Computed values

PBEsol run on rhombohedral GeSi11C2 (space group R3m, #160), (0001) biaxial strain, ε = -1.2% finished: density of electronic states g(E) within roughly 0.4 eV on either side of the Fermi level = 0.135 states/eV per atom, energy difference ΔE with respect to the unstrained lattice = 3.013 meV atom⁻¹, average in-plane stress (tensile positive) = -2.194 GPa
PBE+D3(BJ) run on monoclinic V2ZrHfS8 (space group P2/m, #10), +6.75% [010]/[100] shear strain finished: density of electronic states g(E) within roughly 0.4 eV on either side of the Fermi level = 0.490 states/eV per atom, spin polarization near the Fermi level = 67.33 %, largest atomic spin magnetic moment = 1.062 μB, energy difference ΔE with respect to the unstrained lattice = 14.71 meV atom⁻¹, shear component of the stress tensor = 3.711 GPa